Simulation summary

Cu3ScTe4 [P-43m] was studied in r2SCAN+rVV10, where its imaginary dielectric function ε2 (interband only) at 0.5 eV equals 23, its imaginary dielectric function ε2 (interband only) at 0.75 eV equals 16, its imaginary dielectric function ε2 (interband only) at 1 eV equals 6.5, its imaginary dielectric function ε2 (interband only) at 1.25 eV equals 3.3, its imaginary dielectric function ε2 (interband only) at 1.5 eV equals 2.0 and its imaginary dielectric function ε2 (interband only) at 2 eV equals 1.2.
Within r2SCAN, Y2RhIr [P4/mmm] is found to have an imaginary dielectric function ε2 (interband only) at 3 eV of 8.2 and an imaginary dielectric function ε2 (interband only) at 5 eV of 11.
Within r2SCAN, intermetallic MgAg5Ga6 [C2/m] is found to have an imaginary dielectric function ε2 (interband only) at 0.5 eV of 125, an imaginary dielectric function ε2 (interband only) at 0.75 eV of 59, an imaginary dielectric function ε2 (interband only) at 1 eV of 44, an imaginary dielectric function ε2 (interband only) at 1.25 eV of 32, an imaginary dielectric function ε2 (interband only) at 1.5 eV of 22 and an imaginary dielectric function ε2 (interband only) at 2 eV of 17.
Within r2SCAN, YHfP2 (yttrium hafnium phosphide) [R-3m] is found to have an imaginary dielectric function ε2 (interband only) at 0.5 eV of 12, an imaginary dielectric function ε2 (interband only) at 0.75 eV of 9.2, an imaginary dielectric function ε2 (interband only) at 1 eV of 6.6, an imaginary dielectric function ε2 (interband only) at 1.25 eV of 5.1, an imaginary dielectric function ε2 (interband only) at 1.5 eV of 4.7 and an imaginary dielectric function ε2 (interband only) at 2 eV of 6.2.